amorphous InGaZnO$_4$ generated with a cooling rate of 3 K/ps, Ga atom (bonded to 4 O; 2.63 Å from the defect) at an O vacancy holding one H (charge +1; as H on metal; the missing O was bonded to 2 Ga and 2 Zn; nearest metals Zn at 1.6 Å, Zn at 2.2 Å, Ga at 2.3 Å, Ga at 2.6 Å and Ga at 3.5 Å) by LAK on r2SCAN geometries (remark: such values missed their lab check; a learned potential made the glass) => ⁷¹Ga quadrupole coupling constant (C_Q) -20.8 MHz